Simulation summary

| Formula | System | Theory | Remark | Result |
|---|---|---|---|---|
| outward diffusion of F at the Rh(110) surface | 1.6 F atoms/nm², from its most stable site up to 2.15 Å deep to that on the surface | r2SCAN+rVV10 + harmonic transition-state theory on rescaled rev-vdW-DF2 geometries and vibrations | not checked against measurements; a host atom moved far off its site; the saddle leads to a state with a displaced host atom | log10 of the rate constant in s⁻¹ (200 °C) 8.0; log10 of the rate constant in s⁻¹ (300 °C) 8.8; log10 of the rate constant in s⁻¹ (400 °C) 9.4 |
| outward migration of nitrogen at the Ir(211) stepped surface | 5.5 nitrogen adatoms per square nanometer (4 per cell), all left on the surface but the most weakly bound, which reaches its best buried site no deeper than 2.15 Å from its best site 2.15 to 4.3 Å down | BEEF-vdW + harmonic transition-state theory on rescaled rev-vdW-DF2 geometries and vibrations | not checked against measurements | log10 of the rate constant in s⁻¹ (200 °C) -3.1; log10 of the rate constant in s⁻¹ (300 °C) -0.2; log10 of the rate constant in s⁻¹ (400 °C) 1.8 |
| GeO2 in the amorphous state | reaction Ge-O + NH3 → Ge-NH2 + H-O of one molecule with one Ge-O bond, for cleavage of one 1.77 Å bond selected for a low transition-state energy, where the attacked Ge has 4 O neighbors and the departing O has 2 Ge neighbors, with an Ge–O–Ge angle of 114° | transition-state theory on r2SCAN+rVV10 | not checked against measurements; a learned potential made the glass; may be several orders of magnitude too high; no tunnelling or back reaction | log10 of the rate constant in s⁻¹ (once the molecule is beside the bond, 25 °C) 3.6; log10 of the rate per bond in s⁻¹ (in equilibrium with the gas at 1 bar, 25 °C) 3.6 |
| Ta3N5 in the amorphous state | reaction Ta-N + H2 → Ta-H + H-N of one molecule with one Ta-N bond, for one 2.01 Å bond chosen as representative, with 6 N around the Ta under attack and 4 Ta around the leaving N, at 87°, 94° and 152° to the bond | transition-state theory on r2SCAN+rVV10 | not checked against measurements; a learned potential made the glass; may be several orders of magnitude too high; the search is unsure in glasses with a metal; the attacked bond doesn't fully break; no tunnelling or back reaction | log10 of the rate constant in s⁻¹ (once the molecule is beside the bond, 25 °C) -14.4; log10 of the rate per bond in s⁻¹ (in equilibrium with the gas at 1 bar, 25 °C) -26.9 |
| outward diffusion of S at the Nb(110) surface | 1.6 S atoms/nm², from its most stable site 2.15 to 4.3 Å deep to that up to 2.15 Å deep | BEEF-vdW + harmonic transition-state theory on rescaled rev-vdW-DF2 geometries and vibrations | not checked against measurements | log10 of the rate constant in s⁻¹ (200 °C) -4.0; log10 of the rate constant in s⁻¹ (300 °C) -1.0; log10 of the rate constant in s⁻¹ (400 °C) 1.1 |
| near-surface N diffusion into the Si-terminated NbSi2(10-12) slab | θ_N = 1.0 atoms/nm², lowest surface minimum → lowest subsurface minimum ≤ 2.15 Å deep | rev-vdW-DF2 + harmonic transition-state theory | not checked against measurements | log10 of the rate constant in s⁻¹ (200 °C) -6.8; log10 of the rate constant in s⁻¹ (300 °C) -3.4; log10 of the rate constant in s⁻¹ (400 °C) -0.9 |
| inward migration of N at the Si-terminated h-MoSi2(10-11) surface | N overlayer of areal density 5.6 nm⁻² (4 atoms per cell), most weakly held atom penetrating from its optimal site on the surface to its optimal site no more than 2.15 Å beneath it, remainder left adsorbed | BEEF-vdW + harmonic transition-state theory on rescaled rev-vdW-DF2 geometries and vibrations | not checked against measurements; the layer reconstructs the surface, and other reconstructions may be lower; metastable, as a structure with another adatom moved lies lower; a whole plane shifted sideways, so it may depend on the slab's size; a lower route may have been missed; the saddle leads to a state with another adatom moved | log10 of the rate constant in s⁻¹ (200 °C) 0.7; log10 of the rate constant in s⁻¹ (300 °C) 2.9; log10 of the rate constant in s⁻¹ (400 °C) 4.4 |
| near-surface diffusion of S deeper into Al/Rh-terminated RhAl(110) | 1.3 S atoms/nm², from the most stable surface site to the most stable site 2.15–4.3 Å below the surface | RPBE + harmonic transition-state theory on rescaled rev-vdW-DF2 geometries and vibrations | not checked against measurements; the saddle leads to a state with a displaced host atom | log10 of the rate constant in s⁻¹ (200 °C) -54.0; log10 of the rate constant in s⁻¹ (300 °C) -42.4; log10 of the rate constant in s⁻¹ (400 °C) -34.2 |
| Hf2Si2O5N2 in the amorphous state | reaction Si-O + HBr → Si-Br + H-O of one molecule with one Si-O bond, attack at the Si of one SiO3N1 unit, 1.61 Å bond picked for low saddle-point energy, leaving O shared by 2 Si with a bridging angle of 176° | transition-state theory on r2SCAN+rVV10 | not checked against measurements; a learned potential made the glass; other bonds change too; may be several orders of magnitude too high; the search is unsure in glasses with a metal; includes the molecule's move from another atom, where it may react more easily; the attacked bond doesn't fully break; no tunnelling or back reaction | log10 of the rate constant in s⁻¹ (once the molecule is beside the bond, 25 °C) 2.9 |
| organosilicate glass (SiCOH) with 25% of the bridging O atoms replaced by CH2 (Si32C16O48H32 supercell) | reaction Si-C + H2S → Si-SH + H-C of one molecule with one Si-C bond, representative scissile bond of 1.85 Å, attacked Si center bearing 2 O and 2 C, departing C bearing 2 H and 2 Si, angled 110°, 110° and 111° from that bond | transition-state theory on r2SCAN+rVV10 | not checked against measurements; the glass is a bond-switching model; may be several orders of magnitude too high; no tunnelling or back reaction | log10 of the rate constant in s⁻¹ (once the molecule is beside the bond, 25 °C) -34.9; log10 of the rate per bond in s⁻¹ (in equilibrium with the gas at 1 bar, 25 °C) -34.9 |
| ZnSnO3 in the amorphous state | reaction Sn-O + H2 → Sn-H + H-O of one molecule with one Sn-O bond, at one 1.96 Å bond chosen for a low-lying TS, where the attacked Sn has 5 O neighbors and the leaving O has 2 Zn and 1 Sn, at 104° and 124° to the bond | transition-state theory on r2SCAN+rVV10 | not checked against measurements; a learned potential made the glass; may be several orders of magnitude too high; the search is unsure in glasses with a metal; reducing the cations instead may be far more favourable; the attacked bond doesn't fully break; a higher saddle may lie on the way; no tunnelling or back reaction | log10 of the rate constant in s⁻¹ (once the molecule is beside the bond, 25 °C) 7.1 |
| oxygen out-diffusion at the Si-terminated C49-TiSi2(021) surface | axes a < c < b, the most weakly bound atom of an adsorbed layer of 4.9 O atoms/nm² (4 per cell), with the others left on the surface, from its most stable site up to 2.37 Å deep to that on the surface | RPBE + harmonic transition-state theory on rescaled rev-vdW-DF2 geometries and vibrations | not checked against measurements; the real surface would probably be partly covered by its own adatoms | log10 of the rate constant in s⁻¹ (200 °C) 11.1; log10 of the rate constant in s⁻¹ (300 °C) 11.4; log10 of the rate constant in s⁻¹ (400 °C) 11.7 |
| O penetration into Cu(111) | 5.9 at./nm² of adsorbed O (3 per simulation cell), weakest-bound atom migrating from the shallower (≤ 2.15 Å) to the deeper (2.15–4.3 Å) subsurface region, most stable site in each, others as surface spectators | rev-vdW-DF2 + harmonic transition-state theory | not checked against measurements; a host atom moved far off its site; the saddle leads to a state with another adatom moved | log10 of the rate constant in s⁻¹ (200 °C) 0.3; log10 of the rate constant in s⁻¹ (300 °C) 2.4; log10 of the rate constant in s⁻¹ (400 °C) 3.9 |
| hydrogenated amorphous silicon carbonitride (SiCN:H) with 21% H (modelled as Si46N32C26H28) | reaction Si-H + HBr → Si-Br + H2 of one molecule with one Si-H bond, at one 1.49 Å bond picked for a low transition state, with the attacked Si bonded to H at 1.49, N at 1.81, C at 1.94 and C at 2.13 Å, and the leaving H to 1 Si | transition-state theory on r2SCAN+rVV10 | not checked against measurements; the glass is a bond-switching model; this glass's gap and easiest reactions may be those of defects; may be several orders of magnitude too high; the highest of 2 saddles; no tunnelling or back reaction | log10 of the rate constant in s⁻¹ (once the molecule is beside the bond, 25 °C) 3.6; log10 of the rate per bond in s⁻¹ (in equilibrium with the gas at 1 bar, 25 °C) 3.6 |
| F penetration into W(110) | F overlayer of areal density 10.5 nm⁻² (6 atoms per cell), most weakly held atom penetrating from its optimal site on the surface to its optimal site no more than 2.15 Å beneath it, remainder left adsorbed | r2SCAN+rVV10 + harmonic transition-state theory on rescaled rev-vdW-DF2 geometries and vibrations | not checked against measurements; the saddle leads to a state with another adatom moved | log10 of the rate constant in s⁻¹ (200 °C) -45.0; log10 of the rate constant in s⁻¹ (300 °C) -35.0; log10 of the rate constant in s⁻¹ (400 °C) -28.0 |
| outward diffusion of H at the Mo(100) surface | 1.3 H atoms/nm², from its most stable site 2.15 to 4.3 Å deep to that up to 2.15 Å deep, no tunneling | RPBE + harmonic transition-state theory on rescaled rev-vdW-DF2 geometries and vibrations | the same calculation in rev-vdW-DF2 missed its lab check | log10 of the rate constant in s⁻¹ (200 °C) 9.6; log10 of the rate constant in s⁻¹ (300 °C) 10.2; log10 of the rate constant in s⁻¹ (400 °C) 10.7 |
| borosilicate glass (Si30B8O72 model, Si:B = 15:4) | reaction Si-O + NH3 → Si-NH2 + H-O of one molecule with one Si-O bond, attack at the Si of one SiO4 unit, 1.61 Å bond taken as typical, leaving O shared by 2 Si with a bridging angle of 153° | transition-state theory on r2SCAN+rVV10 | not checked against measurements; the glass is a bond-switching model; other bonds change too; may be several orders of magnitude too high; includes the molecule's move from another atom, where it may react more easily; no tunnelling or back reaction | log10 of the rate constant in s⁻¹ (once the molecule is beside the bond, 25 °C) -23.2 |
| inward diffusion of H at the Pd(111) surface | the most weakly bound atom of an adsorbed layer of 10.1 H atoms/nm² (6 per cell), with the others left on the surface, from its most stable site on the surface to that up to 2.15 Å deep, no tunneling | rev-vdW-DF2 + harmonic transition-state theory | not checked against measurements | log10 of the rate constant in s⁻¹ (200 °C) 8.1; log10 of the rate constant in s⁻¹ (300 °C) 8.9; log10 of the rate constant in s⁻¹ (400 °C) 9.6 |
| near-surface diffusion of N deeper into Si/Ti-terminated TiSi(210) | axes b < c < a, 1.0 N atoms/nm², from its most stable site on the surface to that up to 2.15 Å deep | rev-vdW-DF2 + harmonic transition-state theory | not checked against measurements; a lower route may have been missed | log10 of the rate constant in s⁻¹ (200 °C) 1.3; log10 of the rate constant in s⁻¹ (300 °C) 3.4; log10 of the rate constant in s⁻¹ (400 °C) 4.8 |
| in-diffusion of H at ferromagnetic Ni(100) | H areal density 1.8 nm⁻², initial state: most stable subsurface site ≤ 2.15 Å deep, final state: most stable site 2.15–4.3 Å deep, no tunneling | r2SCAN+rVV10 + harmonic transition-state theory on rescaled rev-vdW-DF2 geometries and vibrations | the same calculation in rev-vdW-DF2 missed its lab check | log10 of the rate constant in s⁻¹ (200 °C) 8.7; log10 of the rate constant in s⁻¹ (300 °C) 9.5; log10 of the rate constant in s⁻¹ (400 °C) 10.0 |
| N migration toward the Al-terminated (110) face of Al3Ta from below | nitrogen at 1.4 atoms per nm², moving from its lowest energy minimum at depths of 2.15 to 5 Å to its lowest at depths up to 2.15 Å | rev-vdW-DF2 + harmonic transition-state theory | not checked against measurements | log10 of the rate constant in s⁻¹ (200 °C) 1.6; log10 of the rate constant in s⁻¹ (300 °C) 3.6; log10 of the rate constant in s⁻¹ (400 °C) 5.0 |
| near-surface H diffusion into the Al-terminated NiAl(100) slab | H coverage 10.6 nm⁻² (7 atoms/cell), the most weakly held atom hopping from its lowest-energy site in the top 2.15 Å to its lowest-energy site 2.15–4.3 Å down, the rest remaining on the surface, no tunneling | RPBE + harmonic transition-state theory on rescaled rev-vdW-DF2 geometries and vibrations | not checked against measurements | log10 of the rate constant in s⁻¹ (200 °C) 4.7; log10 of the rate constant in s⁻¹ (300 °C) 6.2; log10 of the rate constant in s⁻¹ (400 °C) 7.3 |
| InGaZnO4 in the amorphous state | reaction Zn-O + CH3OH → Zn-OCH3 + H-O of one molecule with one Zn-O bond, single site picked for low TS energy, d(Zn–O) = 1.97 Å, attacked Zn coordination 4 O, leaving O coordination 2 Zn + 2 In, angles to the bond at that O = 84°, 113°, 166° | transition-state theory on r2SCAN+rVV10 | not checked against measurements; a learned potential made the glass; other bonds change too; may be several orders of magnitude too high; the search is unsure in glasses with a metal; the highest of 2 saddles; includes the molecule's move from another atom, where it may react more easily; rough, as the saddle's unstable mode wasn't resolved; a higher saddle may lie on the way; no tunnelling or back reaction | log10 of the rate constant in s⁻¹ (once the molecule is beside the bond, 25 °C) 11.9 |
| low-density amorphous SiO2 | reaction Si-O + H2 → Si-H + H-O of one molecule with one Si-O bond, for cleavage of one 1.62 Å bond selected for a low transition-state energy, where the attacked Si has 4 O neighbors and the departing O has 2 Si neighbors, with an Si–O–Si angle of 129° | transition-state theory on r2SCAN+rVV10 | not checked against measurements; the glass is a bond-switching model; may be several orders of magnitude too high; no tunnelling or back reaction | log10 of the rate constant in s⁻¹ (once the molecule is beside the bond, 25 °C) -27.5; log10 of the rate per bond in s⁻¹ (in equilibrium with the gas at 1 bar, 25 °C) -29.2 |